[r2SCAN+U] VP2O6 (space group C2/c): mean electron effective mass = 0.54 electron masses
[r2SCAN+U] KO5SiU (space group #15): mean electron effective mass = 4.90 electron masses
[r2SCAN meta-GGA] Cs4SrF6 (space group R-3c): mean electron effective mass = 0.52 electron masses
[r2SCAN+U+rVV10] KAg2CrCl6 (potassium silver chromium chloride) (space group #146): mean electron effective mass = 11.00 electron masses